Computed values

We ran LDA on Li2IrReO6(11-20) surface (R-3) (5.1 Å thick) and found that its ionization potential is 5.27 eV.